Simulation summary

adsorbate-free Ir (111) facet, P atom (in ClP; bonded to Cl, and to 3 Ir of the surface) of reacted PCl3 (split into ClP (on Ir) and 2 × Cl (on Ir)), surface coverage 0.98 nm⁻²
functional: RPBE ΔSCF on r²SCAN+rVV10 geometries
remark: not checked against measurements; other products may be lower
ΔE_B(P 2p3/2) relative to P bound to 3 Cl in PCl3(g), with the adsorbate-free work function φ added to the Fermi-referenced E_B: -4.20 eV